* magnesium nickel antimonide Mg4Ni5Sb4 (space group R3m, no. 160): r²SCAN shear modulus G 50 GPa, Young's modulus of elasticity 129 GPa
* copper zinc indium sulfide CuZn2InS4 (space group I-4, no. 82): r²SCAN shear modulus G 31 GPa, Young's modulus of elasticity 83 GPa
* intermetallic Cu2HfIn (space group Fm-3m, no. 225): r²SCAN shear modulus G 57 GPa, Young's modulus of elasticity 150 GPa
* manganese iron titanium oxide MnFeTi2O6 (space group P1, no. 1): r²SCAN shear modulus G 69 GPa, Young's modulus of elasticity 183 GPa